Computed values

- I-atom loss on electron ionization of gaseous CBrI (products: CBr⁺ + I + 2 e⁻): PBE0-D3(BJ)//ωB97X-D3(BJ) thermochemical threshold at 0 K 11.01 eV
- gas-phase dissociative electron attachment e⁻ + InMe2(AsH3) → InMe2⁻ + AsH3: ωB97M-V//ωB97X-D3(BJ) (remark: not checked against measurements) thermochemical threshold at 0 K -1.07 eV
- gas-phase ion-pair formation e⁻ + Rh(Me-amd)(C2H4) → Rh(Me-amd)⁻ + C2H4⁺ + e⁻, Me-amd: N,N'-dimethylacetamidinato: ωB97M-V//ωB97X-D3(BJ) (remark: not checked against measurements; a ground state's spin is unsure) thermochemical threshold at 0 K 11.83 eV
- gas-phase dissociative electron attachment e⁻ + SiMe3(OEt) → SiMe3 + OEt⁻: ωB97M-V//ωB97X-D3(BJ) (remark: not checked against measurements) thermochemical threshold at 0 K 3.51 eV
- the gas-phase ion-pair formation e⁻ + SiH(NCO) → SiH⁺ + NCO⁻ + e⁻: B2GP-PLYP-D3(BJ)//ωB97X-D3(BJ) (remark: not checked against measurements) thermochemical threshold at 0 K 9.06 eV
- capture of a free electron by vapor-phase AlF(NH$_2$)$_2$ with dissociation to AlF(NH$_2$)⁻ + NH$_2$: B2GP-PLYP-D3(BJ)//ωB97X-D3(BJ) (remark: not checked against measurements) thermochemical threshold at 0 K 3.20 eV
- gas-phase negative ion formation via e⁻ + NiFCl → NiF⁻ + Cl: CCSD(T)//ωB97X-D3(BJ) (remark: not checked against measurements; a ground state's spin is unsure; an electronic state is unsure) thermochemical threshold at 0 K 2.79 eV
- gas-phase dissociative ionization e⁻ + Zr(SiH3)(OMe)3 → Zr(OMe)3 + SiH3⁺ + 2 e⁻: ωB97M-V//ωB97X-D3(BJ) (remark: not checked against measurements) thermochemical threshold at 0 K 10.66 eV
- the gas-phase dissociative ionization e⁻ + Mo(C6H6)(CO)3 → Mo(CO)3⁺ + C6H6 + 2 e⁻: PBE0-D3(BJ)//ωB97X-D3(BJ) (remark: not checked against measurements) thermochemical threshold at 0 K 10.63 eV
- gas-phase dissociative electron attachment e⁻ + SiMe(CF3) → Si(CF3)⁻ + CH3: B2GP-PLYP-D3(BJ)//ωB97X-D3(BJ) (remark: not checked against measurements) thermochemical threshold at 0 K 1.37 eV
- the gas-phase ion-pair formation e⁻ + HNEt2 → CH3CHNHCH2CH3⁺ + H⁻ + e⁻, parent molecule: diethylamine: r2SCAN-D4//ωB97X-D3(BJ) (remark: not checked against measurements) thermochemical threshold at 0 K 8.28 eV
- gas-phase ion-pair formation e⁻ + SiMe2(nBu) → SiMe(nBu)⁺ + CH3⁻ + e⁻: CCSD(T)//ωB97X-D3(BJ) (remark: not checked against measurements) thermochemical threshold at 0 K 9.86 eV
- gas-phase dissociative electron attachment e⁻ + Ge(O)Me → GeMe + O⁻: ωB97M-V//ωB97X-D3(BJ) (remark: not checked against measurements) thermochemical threshold at 0 K 3.06 eV
- the gas-phase dissociative electron attachment e⁻ + Mo(CO)5(PMe3) → Mo(CO)5⁻ + PMe3: ωB97M-V//ωB97X-D3(BJ) (remark: not checked against measurements) thermochemical threshold at 0 K 0.16 eV
- gas-phase dissociative electron attachment e⁻ + AsMe → As⁻ + CH3: B2GP-PLYP-D3(BJ)//ωB97X-D3(BJ) (remark: not checked against measurements) thermochemical threshold at 0 K 1.60 eV
- gas-phase dissociative electron attachment e⁻ + SnEtCl → SnCl⁻ + C2H5: PBE0-D3(BJ)//ωB97X-D3(BJ) (remark: not checked against measurements) thermochemical threshold at 0 K 0.71 eV
- capture of a free electron by vapor-phase Rh(CO)(PH$_3$) with dissociation to Rh(CO)⁻ + PH$_3$: PBE0-D3(BJ)//ωB97X-D3(BJ) (remark: not checked against measurements) thermochemical threshold at 0 K 0.29 eV
- fragmentation of the vapor-phase pyridine complex GaBr$_3$(C5H5N) on electron capture into Br⁻ and GaBr$_2$(C5H5N), py: pyridine: PBE0-D3(BJ)//ωB97X-D3(BJ) (remark: not checked against measurements) thermochemical threshold at 0 K 0.53 eV
- the gas-phase ion-pair formation e⁻ + GaFCl2 → GaFCl⁺ + Cl⁻ + e⁻: PBE0-D3(BJ)//ωB97X-D3(BJ) (remark: not checked against measurements) thermochemical threshold at 0 K 9.21 eV
- capture of a free electron by vapor-phase Sb(NH$_2$)$_2$ with dissociation to Sb(NH$_2$)⁻ + NH$_2$: PBE0-D3(BJ)//ωB97X-D3(BJ) (remark: not checked against measurements) thermochemical threshold at 0 K 1.64 eV
- dissociative attachment process e + CoCl$_2$Br → Br⁻ + CoCl$_2$ in the gas phase: CCSD(T)//ωB97X-D3(BJ) (remark: not checked against measurements; some of this molecule's thresholds have a large triples correction) thermochemical threshold at 0 K -1.99 eV
- gas-phase dissociative ionization e⁻ + hfac → CF3C(O)CHCO + CF3⁺ + 2 e⁻, parent molecule: the neutral radical of the hexafluoroacetylacetonato ligand: B2GP-PLYP-D3(BJ)//ωB97X-D3(BJ) (remark: not checked against measurements) thermochemical threshold at 0 K 9.79 eV
- ionizing electron–Rh(C$_2$H$_4$)(CO) collision in the gas phase that yields the Rh(CO) cation, a neutral C$_2$H$_4$ fragment and 2 free electrons: PBE0-D3(BJ)//ωB97X-D3(BJ) (remark: not checked against measurements) thermochemical threshold at 0 K 9.26 eV
- gas-phase dissociative electron attachment e⁻ + MoCp2Br → MoCpBr⁻ + Cp: r2SCAN-D4//ωB97X-D3(BJ) (remark: not checked against measurements) thermochemical threshold at 0 K 2.67 eV